DFT results

[r2SCAN+rVV10] Ba8B12S7 (No. 123): net magnetic moment = 0.00 μB per atom
[r2SCAN+rVV10] MgInAlAs2Te (P63mc): net magnetic moment = 0.00 μB per atom
[r2SCAN+rVV10] Cd14TiTe16 (P-42m): net magnetic moment = 0.00 μB per atom
[DFT (r2SCAN)] CsHf5Zr2N8 (cesium hafnium zirconium nitride) (No. 166): net magnetic moment = 0.00 μB per atom
[DFT (r2SCAN)] Lu2TaSnC2 (lutetium tantalum tin carbide) (No. 194): net magnetic moment = 0.00 μB per atom
[r2SCAN+rVV10] SrCdAs2 (strontium cadmium arsenide) (No. 62): net magnetic moment = 0.00 μB per atom
[DFT (r2SCAN)] Bi3Ca2Ba6AsSe2 (No. 5): net magnetic moment = 0.00 μB per atom
[DFT (r2SCAN)] Pt3IrRh2OsNi2Co (No. 99) (remark: the magnetic order is undecided): net magnetic moment = 0.27 μB per atom
[DFT (r2SCAN)] Tb3H5Se2 (P63/mmc) (remark: 4f moments left out): net magnetic moment = 0.00 μB per atom
[DFT (r2SCAN)] Mg6Y6N4Se7Br2F2 (No. 12): net magnetic moment = 0.00 μB per atom
[hybrid DFT (HSE06)] TiVO4 (titanium vanadium oxide) (No. 20): net magnetic moment = 0.17 μB per atom
[DFT (r2SCAN)] CuAl2Sn2As5 (copper aluminum tin arsenide) (No. 5): net magnetic moment = 0.00 μB per atom